Calculated properties

zinc blende aluminium nitride(110) slab, 7.8 Å thick film / WC / electron affinity 3.19 eV; vs measured: AlN (P63mc): electron affinity 1.9 eV
lutetium orthoniobate(001) slab [P2/c], 7.8 Å thick film / r²SCAN+rVV10 / electron affinity 3.71 eV